Computed values

Calculations on orthorhombic antiperovskite Sr$_3$SiO (+2.25% shear deformation between [010] and [001]) with PBEsol (remark: doubtful: the gap is so narrow that the bands may be inverted) yield an electron effective mass of 0.12 m_e.